DFT results

detailed balance with unit sticking on rev-vdW-DF2 predicts that HiPr-amd adsorbed on Al/Cu-terminated θ-CuAl2(101) (HiPr-amd: N,N'-diisopropylacetamidine) (remark: this method missed its lab check on binding energies) has a log₁₀ of the desorption rate coefficient in s⁻¹ at 200 °C of 4.6, a log₁₀ of the desorption rate coefficient in s⁻¹ at 300 °C of 7.0 and a log₁₀ of the desorption rate coefficient in s⁻¹ at 400 °C of 8.7. detailed balance with unit sticking on rev-vdW-DF2 gives Rh(EtCp)(cod) adsorbed on Rh(100) (cod: 1,5-cyclooctadiene) (remark: this method missed its lab check on binding energies; an adsorbed state has a lower form, perhaps behind a barrier) a log₁₀ of the desorption rate coefficient in s⁻¹ at 200 °C of -3.4, a log₁₀ of the desorption rate coefficient in s⁻¹ at 300 °C of 0.3 and a log₁₀ of the desorption rate coefficient in s⁻¹ at 400 °C of 2.8. detailed balance with unit sticking on r²SCAN+rVV10//rev-vdW-DF2 gives CH3CH(CH3)NCCH2 adsorbate on Al/Cu-terminated η2-CuAl(001) slab (axes b < c < a) (remark: the same calculation in rev-vdW-DF2 missed its lab check on binding energies) a log₁₀ of the desorption rate coefficient in s⁻¹ at 200 °C of -9.6, a log₁₀ of the desorption rate coefficient in s⁻¹ at 300 °C of -4.6 and a log₁₀ of the desorption rate coefficient in s⁻¹ at 400 °C of -1.1. detailed balance with unit sticking on r²SCAN+rVV10//rev-vdW-DF2 gives the Al(N(CH3)2)2F surface species on the Al-terminated (10-11) facet of Ni2Al3 (remark: the same calculation in rev-vdW-DF2 missed its lab check on binding energies) a log₁₀ of the desorption rate coefficient in s⁻¹ at 200 °C of -17.2, a log₁₀ of the desorption rate coefficient in s⁻¹ at 300 °C of -10.7 and a log₁₀ of the desorption rate coefficient in s⁻¹ at 400 °C of -6.2. detailed balance with unit sticking on r²SCAN+rVV10//rev-vdW-DF2 gives Ni(PF3)4 on the mixed nickel/silicon-terminated NiSi (111) surface (remark: the same calculation in rev-vdW-DF2 missed its lab check on binding energies) a log₁₀ of the desorption rate coefficient in s⁻¹ at 200 °C of 10.9, a log₁₀ of the desorption rate coefficient in s⁻¹ at 300 °C of 11.9 and a log₁₀ of the desorption rate coefficient in s⁻¹ at 400 °C of 12.5. detailed balance with unit sticking on optB88-vdW//rev-vdW-DF2 gives CH3OH on the mixed aluminum/ruthenium-terminated RuAl (110) surface (remark: the same calculation in rev-vdW-DF2 missed its lab check on binding energies) a log₁₀ of the desorption rate coefficient in s⁻¹ at 200 °C of 9.1, a log₁₀ of the desorption rate coefficient in s⁻¹ at 300 °C of 10.2 and a log₁₀ of the desorption rate coefficient in s⁻¹ at 400 °C of 11.0.